* Ba₆Bi₃O₂ [I4/mmm]: r2SCAN+rVV10 formation energy -1.77 eV/atom
* Co0.5Ni1.5MnSn [Fm-3m], random alloy: r2SCAN formation energy -0.22 eV/atom